Simulation summary

ordered ZrS0.5SeTe0.5 (space group P3m1, No. 156) was studied in DFT (LDA) (remark: without LO-TO splitting), where its highest optical phonon frequency at Γ equals 311 cm⁻¹.
Within DFT-r2SCAN, Au2AgZn (space group P4/mmm, No. 123) (at 6 gigapascals) is found to have a density ρ of 14.87 g/cc and an average nearest-neighbor distance of 2.714 Å.
Within PET-OMat-S (machine-learned potential), Ca2AlSi3 (space group Imm2, No. 44) is found to have a bulk modulus K of 58 GPa.
HfFe5 (space group F-43m) (+2.4% uniaxial strain along [110]) was studied in OFR2, where its magnetic moment equals 1.9 Bohr magnetons per atom.